DFT results

Compound & Space group & System & Functional & Remark & Result \\
\hline
clean monoclinic HfO$_{2}$($\bar{1}$11) surface & - & one impact of a neutral 25 eV C atom, along the surface normal, aiming point 0.1 Å from the uppermost Hf atom, trajectory missing O at the top by 1.69 Å and Hf 0.9 Å below the top by 0.10 Å, 0 K slab, at the instant of maximum force on the projectile & PBEsol on r2SCAN geometries & not checked against measurements; one trajectory, not a mean & potential energy with respect to the substrate at rest and the projectile at infinite separation 21.07 eV \\
pristine Mo(110) & - & C atom (bonded to 3 H and C; one of 2 alike) of intact adsorbed SiH3(NEt2), surface concentration Γ = 0.89 nm⁻² & r2SCAN ΔSCF on r2SCAN+rVV10 geometries & not checked against measurements; at best metastable, as a reacted form is lower; the hole is probably overscreened in this small cell; a charge-transfer final state, so the main line may lie higher & core-level C 1s binding-energy shift (relative to C bonded to 3 H and C in gaseous SiH3(NEt2), after adding the adsorbate-free surface's work function) -0.55 eV; final-state (screening) part of the C 1s shift (relative to C bonded to 3 H and C in gaseous SiH3(NEt2), after adding the adsorbate-free surface's work function) -1.59 eV \\
the aqueous cleavage of the Si-O bond of Si(CH3)(OH)2-OSi(OH)3 (a cluster model of a low-k organosilicate) by H3PO4 with H3O⁺ & - & 3 further explicit waters, etchant at 1 mol/L, its parts already together, associative path & ωB97M-V/C-PCM//B3LYP-D4 & this method missed its lab check; the change with temperature is unreliable & per-bond log10 TST rate (rate in s⁻¹) for 1 M preassociated etchant at T = 80 °C -0.7; per-bond log10 TST rate (rate in s⁻¹) for 1 M preassociated etchant at T = 160 °C -0.2 \\
β-gallia & C2/m & zinc–zirconium complex (Zn$_{\mathrm{Ga}}$–Zr$_{\mathrm{Ga}}$), charge +1, spin 1/2, on the Ga site with 4 O at a mean 1.84 Å and the Ga site with 6 O at a mean 2.00 Å, about C1 symmetry, nucleus: Ga with 6 O at 1.92 to 2.06 Å, 2.02 Å from the atom with the most spin & HSE06 & - & spin density integrated over the atom's Voronoi cell -0.005 electrons; s contribution to the site's PAW-sphere spin magnetisation -0.003 electrons; atomic p spin population ρ$_{p}$ (PAW sphere) -0.005 electrons \\
AlSb:Si (F-43m, N_Si = 5.4×10²⁰ cm⁻³, 3.12% of Al sites) & - & ordered neutral dopants, r2SCAN+rVV10 lattice parameters of the pristine host, spin-orbit coupling neglected & LAK on r2SCAN geometries & not checked against measurements; its carriers are neither clearly free nor bound & magnetic moment per impurity atom 0.38 μ_B; on-site magnetic moment of silicon 0.05 μ_B; magnetic moment on the nearest neighbors of Si 0.10 μ_B \\
niobium diboride (NbB$_{2}$) & P6/mmm & germanium diffusing by the vacancy mechanism, on the Nb sublattice, in a pair with one Nb vacancy & optB86b-vdW on r2SCAN geometries & the same calculation in r2SCAN missed its lab check; an upper bound & diffusion activation energy at constant vacancy concentration 4.26 eV \\
Sc at the Σ3(111)[1$\bar{1}$0] coherent twin boundary in fcc Cu & - & substitutional at Cu site, 1.51 solute atoms/nm² & r2SCAN + Landauer transport & this method missed its lab check on pure metals' clean boundaries; the solute hardly binds there; the solute's site lies off the boundary plane; may not be converged & solute-induced increase in specific grain boundary resistance 0.124 fΩ m²; area-normalized resistance 0.149 fΩ m²; 1 − T̄ (T̄ = mean electron transmission probability) 14.3 %; Landauer conductance per unit area 0.9568 ×10¹⁵ S/m² \\
amorphous InGaZnO4 (cooled at 3 K/ps) & - & O atom (bonded to 3 In and 1 Zn; 3.84 Å from the defect) at interstitial H (charge +1; as a hydroxyl; nearest metals Ga at 2.3 Å, Ga at 2.6 Å, In at 2.8 Å, Zn at 2.9 Å and In at 3.0 Å) & r²SCAN & not checked against measurements; a learned potential made the glass; includes a lasting rearrangement of the glass; without the cell's charged background, about 0.2 eV higher per unit of positive charge; with the core hole its sign may differ & initial-state ΔBE(O 1s) vs. the O mean in the defect-free film 0.09 eV; initial-state ΔBE(O 1s) vs. the same atom without the defect 0.25 eV \\
Nb substituting for one Rh atom at a depth of 2.3 Å in Al/Rh-terminated RhAl(110) & - & - & rev-vdW-DF2 & this method missed its lab check on pure metals & energy to replace one rhodium atom with niobium using the elemental solids as reservoirs 2.48 eV; energy of the impurity at this site relative to the same kind of site 4.3 Å deep (negative means more stable here) -0.75 eV \\
ordered Hf$_{0.5}$Zr$_{0.5}$O$_{2}$ & Pc & gallium–yttrium complex (Ga$_{\mathrm{Hf}}$–Y$_{\mathrm{Hf}}$), polar orthorhombic phase, Hf and Zr in alternate (001) planes, charge -1, spin 1/2, about C1 symmetry, nucleus: O with 1 Hf at 2.05 Å, 1 Ga at 2.10 Å, 1 Zr at 2.19 Å and 1 O at 2.33 Å, 2.33 Å from the atom with the most spin & r2SCAN on HSE06 geometries & a lower, rearranged state exists & ¹⁷O C$_{Q}$ -4.15 MHz; spin density integrated over the atom's Voronoi cell 0.301 electrons \\
zinc-blende boron nitride & - & lanthanum at the boron position (La$_{\mathrm{B}}$), defect charge +2, carrier-phonon scattering not included & PBEsol (partly with r2SCAN force constants) + T-matrix and Boltzmann transport & the same calculation in r2SCAN missed its lab check on dopants that give free carriers; the defect's scattering is probably a little low; from a small supercell, whose images affect the defect strongly & critical defect density n$_{c}$ for a 10% loss of lattice thermal conductivity (LTC) at 300 K 1.9e+18 cm⁻³; critical defect density n$_{c}$ for a 50% loss of lattice thermal conductivity (LTC) at 300 K 3.4e+19 cm⁻³ \\
hydroxylated MgO(111), with 13.1 bridging OH per nm² & - & C atom (bonded to 3 H and N; C-N 1.44 Å; one of 2 alike) of intact adsorbed Hf(NMe2)4, coverage 1.09 per nm² & r2SCAN ΔSCF on r2SCAN+rVV10 geometries & its lab check passed, but had no case like this & C 1s core-level binding energy (CLBE, from the surface's pre-adsorption vacuum level, aligned to one measured peak) 288.51 eV \\
hydroxylated anatase TiO2(001), with 4.7 terminal OH per nm² & - & reaction O-H* + O-Ti(OH)3* → (O)2Ti(OH)2* + H2O (condensation; following O-H* + TiCl4 → O-TiCl3* + HCl and then O-TiCl3* + H2O → O-TiCl2(OH)* + HCl and then O-TiCl2(OH)* + H2O → O-TiCl(OH)2* + HCl and then O-TiCl(OH)2* + H2O → O-Ti(OH)3* + HCl; the grafted Ti is bonded to two O of the surface), 1.28 nm² cell & transition-state theory on HSE06-D3(BJ)//r2SCAN+rVV10 & not checked against measurements; the products lie above the transition state & log10 of the rate coefficient for crossing the barrier, in s⁻¹, at 100 °C 6.9; log10 of the rate coefficient for crossing the barrier, in s⁻¹, at 200 °C 8.0; log10 of the rate coefficient for crossing the barrier, in s⁻¹, at 300 °C 8.8; log10 of the rate coefficient for crossing the barrier, in s⁻¹, at 400 °C 9.3 \\
cyclo-C(CO)CHCHCHCH adsorption structure on Rh(100) & - & - & optB88-vdW//rev-vdW-DF2 & the same calculation in rev-vdW-DF2 missed its lab check on binding energies & harmonic Gibbs free energy of adsorption at 10 Pa and 200 °C -2.40 eV; harmonic Gibbs free energy of adsorption at 10 Pa and 300 °C -2.11 eV; harmonic Gibbs free energy of adsorption at 10 Pa and 400 °C -1.82 eV \\
ZnS in the cubic F-43m structure with 1.56% of the S atoms replaced by Cl (4.0×10²⁰ cm⁻³) & - & neutral dopants in a periodic supercell, undoped r2SCAN lattice parameters, without SOC & LAK on r2SCAN geometries & not checked against measurements & Fermi energy referenced to the CBM (RBA, dopant-free host, same electron density) 0.680 eV; rigid-band density of states at the Fermi level of the undoped host at the same electron concentration 1.2e+21 per eV per cm³ \\
CH$_{3}$NH* → CH$_{3}$N* + H* step on a Ni$_{2}$Al$_{3}$(10$\bar{1}$1) slab & - & - & non-spin-polarized r2SCAN+rVV10//rev-vdW-DF2 & the same calculation in rev-vdW-DF2 missed its lab check; these minima needn't be the lowest & forward reaction barrier relative to the local minimum directly before the TS 1.226 eV; reverse reaction barrier, E$_{b}$,rev, from the minimum reached by downhill relaxation from the TS to the product side 0.663 eV \\